First-principles data

Compound & Symmetry & Case & Method & Result \\
\hline
Cd4Zn3S6Se & R3m, rhombohedral & ε_biax = -1% in the (0001) plane & r2SCAN meta-GGA & calculated band gap 1.16 eV \\
CuGaGe & F-43m, cubic & - & HSE06 hybrid DFT & energy of formation 0.03 eV/atom \\